Calculated properties

compound	system	functional	remark	Ta 4f7/2 core-level binding energy relative to E_F (calibrated against one experimental peak) [eV]	binding energy offset of the tantalum 4f7/2 photoemission peak from the substrate's own peak [eV]	initial-state contribution to the Ta 4f7/2 core-level shift relative to the substrate peak [eV]	Ta 4f7/2 XPS shift due to final-state effects, measured from the substrate's own peak [eV]
adsorbate-free Ta (110) facet	surface Ta atom (bonded to 10 Ta, and to Cl and Ti of the adsorbate; 0.1 Å above the adsorbate-free surface's top heavy atom; one of 2 alike) beside the adsorbed product of the step TiCl3* → TiCl2* + Cl* (earlier: TiCl4 dissociates at its bond to Cl), adsorbed at an areal density of 0.81/nm²	r2SCAN ΔSCF on r2SCAN+rVV10 geometries	its lab check passed, but had no case like this; may be in another magnetic state; the product may have lower forms	22.10	0.53	0.60	-0.07